Calculated properties

amorphous HfO2 with 6.7 OH per nm², reaction O-H* + Hf(NMe2)4 → O-Hf(NMe2)3* + HNMe2 (Hf(NMe2)4 = tetrakis(dimethylamido)hafnium) at a full inhibitor layer of 1-octanethiol (bound by OctSH + OH* → C8H17S* + H2O; 4.2 per nm²), less one molecule per cell,, 1.19 nm² cell
functional: optB88-vdW//r²SCAN+rVV10
remark: not checked against measurements; a surface atom is drawn up, over an unknown barrier; one patch of a glass that a learned potential made
reaction energy before product desorption, relative to the separated reactants: 0.02 eV